CaIrCu [Imma] by PBEsol+SOC => average DOS within approximately ±0.2 eV of the Fermi level 0.703 states/eV per atom
Hf2Sn [Cmmm] by r2SCAN-L => average DOS within approximately ±0.2 eV of the Fermi level 0.669 states/eV per atom
PtTi3 [P63/mmc] by optB88-vdW => average DOS within approximately ±0.2 eV of the Fermi level 1.337 states/eV per atom
CuSr2Ba2 [P4/mmm] by rMS-RPBEl => average DOS within approximately ±0.2 eV of the Fermi level 0.993 states/eV per atom
GaZnSr [P63/mmc] by DFT-r2SCAN => average DOS within approximately ±0.2 eV of the Fermi level 0.713 states/eV per atom, isotropically averaged Drude plasma energy 4.897 eV, in-plane Drude plasma frequency 4.653 eV, Drude plasma frequency for light polarized along c 5.353 eV, (ρλ)_avg over directions 12.50 10⁻¹⁶ Ω m², ρλ perpendicular to the c-axis 14.18 10⁻¹⁶ Ω m²
SnCuHf [P63mc], +1% [1-100] uniaxial strain by SCAN+rVV10 => average DOS within approximately ±0.2 eV of the Fermi level 0.347 states/eV per atom
GaSc2C [R3m] by DFT (LDA) => average DOS within approximately ±0.2 eV of the Fermi level 0.576 states/eV per atom, average electron speed at the Fermi level 2.996 10⁵ m/s
TiTaCoAl5 [P4/mmm] by DFT-PBEsol (remark: not the ground state) => average DOS within approximately ±0.2 eV of the Fermi level 0.783 states/eV per atom, spin polarization near the Fermi level -10.11 %, Hill-averaged shear modulus GH 76.50 GPa, Young's modulus E in the Hill approximation 190.5 GPa, elastic tensor component C11 194.3 GPa, elastic tensor component C12 112.5 GPa
ZrWPtS6 [P3m1] by DFT (LDA) => average DOS within approximately ±0.2 eV of the Fermi level 0.205 states/eV per atom
WTa2CN2 [Pm] by MS-PBEl => average DOS within approximately ±0.2 eV of the Fermi level 0.142 states/eV per atom
AlInNi2Pt2Ti2 [P-4m2], -0.5% [001] uniaxial strain by rev-vdW-DF2 => average DOS within approximately ±0.2 eV of the Fermi level 0.799 states/eV per atom
rutile iridium(IV) oxide, -3% [001] uniaxial strain by MS-B86bl => average DOS within approximately ±0.2 eV of the Fermi level 0.492 states/eV per atom, energy relative to the unstrained structure 14.84 meV atom⁻¹, uniaxial normal stress (compression negative) -14.06 GPa
Al5CoMo [P4/mmm] by optB86b-vdW => average DOS within approximately ±0.2 eV of the Fermi level 0.592 states/eV per atom, spin polarization near the Fermi level -6.45 %, largest local magnetic moment (spin contribution) 0.584 μ_B
MnAgO2 [C2/m] by DFT-PBEsol (remark: not the ground state) => average DOS within approximately ±0.2 eV of the Fermi level 0.185 states/eV per atom, average electron speed at the Fermi level 2.180 10⁵ m/s, spin polarization near the Fermi level 18.98 %, largest local magnetic moment (spin contribution) 3.309 μ_B
Al3CuFe2 [P4/mmm], +0.75% [110] uniaxial strain by TM => average DOS within approximately ±0.2 eV of the Fermi level 0.780 states/eV per atom, spin polarization near the Fermi level -14.05 %, largest local magnetic moment (spin contribution) 0.075 μ_B
BiAg2Ni3 [P-6m2], lattice fixed to that of Ni3In2Bi by DFT (LDA) => average DOS within approximately ±0.2 eV of the Fermi level 0.808 states/eV per atom
InCuNi2 [P4/mmm], lattice fixed to that of Pd2CuIn by OFR2 => average DOS within approximately ±0.2 eV of the Fermi level 0.449 states/eV per atom, average electron speed at the Fermi level 3.647 10⁵ m/s, largest local magnetic moment (spin contribution) 0.000 μ_B
SnVHf [I4/mmm] by DFT-HSE06 => average DOS within approximately ±0.2 eV of the Fermi level 0.429 states/eV per atom, Hill-averaged shear modulus GH 46.99 GPa, Young's modulus E in the Hill approximation 126.8 GPa, elastic tensor component C11 153.0 GPa, elastic tensor component C12 138.9 GPa, elastic tensor component C13 116.4 GPa
FeNb5 [P4/mmm], (001) biaxial strain, ε∥ = +1.6%, ε⊥ = 0 by HISS => average DOS within approximately ±0.2 eV of the Fermi level 0.761 states/eV per atom, spin polarization near the Fermi level 12.53 %, largest local magnetic moment (spin contribution) 2.973 μ_B, energy relative to the unstrained structure 9.909 meV atom⁻¹, ⟨σ∥⟩ (tension positive) 5.533 GPa
InZnTiHf [P4mm], +1.2% (001) biaxial strain by DFT-HSE06 => average DOS within approximately ±0.2 eV of the Fermi level 0.764 states/eV per atom, average electron speed at the Fermi level 3.023 10⁵ m/s, energy relative to the unstrained structure 1.961 meV atom⁻¹, ⟨σ∥⟩ (tension positive) 1.201 GPa
Mo5Ti2Nb [I4/mmm] by DFT-HSE06 => average DOS within approximately ±0.2 eV of the Fermi level 0.957 states/eV per atom
Ag5Ir [Cmmm] by DFT-HSE06 => average DOS within approximately ±0.2 eV of the Fermi level 0.300 states/eV per atom
Ge2SiC [Pmm2], (001) biaxial strain, ε∥ = +3%, ε⊥ = 0 by DFT (LDA) => average DOS within approximately ±0.2 eV of the Fermi level 0.230 states/eV per atom, average electron speed at the Fermi level 8.465 10⁵ m/s
Ti4CO [P2/m] by DFT-PBEsol => average DOS within approximately ±0.2 eV of the Fermi level 0.918 states/eV per atom
RhBaO2 [Cmcm] by DFT-r2SCAN => average DOS within approximately ±0.2 eV of the Fermi level 0.456 states/eV per atom
TaHf2Se4Te2 [P3m1], +1% [1-100] uniaxial strain by rVV10 => average DOS within approximately ±0.2 eV of the Fermi level 0.402 states/eV per atom, energy relative to the unstrained structure 0.619 meV atom⁻¹, uniaxial normal stress (compression negative) 0.791 GPa
Sn3RhCa [I4mm] by DFT (LDA) => average DOS within approximately ±0.2 eV of the Fermi level 0.375 states/eV per atom
yuanjiangite (SnAu), -1% [0001] uniaxial strain by DFT-HSE06 => average DOS within approximately ±0.2 eV of the Fermi level 0.312 states/eV per atom, average electron speed at the Fermi level 11.65 10⁵ m/s, energy relative to the unstrained structure 1.089 meV atom⁻¹, uniaxial normal stress (compression negative) -1.324 GPa
Ti3C2 [P-3m1] by r2SCAN+SOC => average DOS within approximately ±0.2 eV of the Fermi level 0.647 states/eV per atom
LuO2 [P-1], lattice fixed to that of LaO2 by r2SCAN+SOC (remark: doubtful: a control may not isolate what it is meant to, or may not be quite as described) => average DOS within approximately ±0.2 eV of the Fermi level 0.337 states/eV per atom
VTi3Zr2O2 [Imm2], -1.2% [010] uniaxial strain by DFT-r2SCAN => average DOS within approximately ±0.2 eV of the Fermi level 0.594 states/eV per atom, energy relative to the unstrained structure 1.690 meV atom⁻¹, uniaxial normal stress (compression negative) -2.992 GPa
ScHf3N4 [Pm-3m] by DFT-PBEsol => average DOS within approximately ±0.2 eV of the Fermi level 0.270 states/eV per atom